DFT results

ωB97X-D3(BJ) run on transition state for gas-phase ligand exchange between SnCl2 and SiF4 to give SnClF and SiClF3, singlet path, step 2 of 2 finished: Sn–Cl distance (bond broken in the reaction) = 2.90 Å, Mayer bond order of the Sn–Cl bond broken in the reaction = 0.25, Si–F distance (bond broken in the reaction) = 2.38 Å, Mayer bond order of the Si–F bond broken in the reaction = 0.19, distance between the Sn and F atoms that become bonded in the reaction = 1.99 Å, Mayer bond order of the Sn–F bond formed in the reaction = 0.63
ωB97X-D3(BJ) run on vapor-phase conversion of SnH3Cl and SiH4 into SnH4 and SiH3Cl by exchange of ligands finished: first reactant's reacting Sn–Cl bond length = 2.32 Å, MBO of the reacting Sn–Cl bond in reactant 1 = 0.94, Sn Hirshfeld charge (first reactant) = 0.45 e, separation between the Si and H atoms of the second reactant's reacting bond = 1.48 Å, MBO of the reacting Si–H bond in reactant 2 = 0.96, Hirshfeld charge on Si in the second reactant = 0.29 e
ωB97X-D3(BJ) run on SnCl4 + HN(CH3)2 → Sn(N(CH3)2)Cl3 + HCl (protonolysis, gas phase) finished: first reactant's reacting Sn–Cl bond length = 2.28 Å, MBO of the reacting Sn–Cl bond in reactant 1 = 1.04, Sn Hirshfeld charge (first reactant) = 0.56 e, separation between the H and N atoms of the second reactant's reacting bond = 1.01 Å, MBO of the reacting H–N bond in reactant 2 = 0.98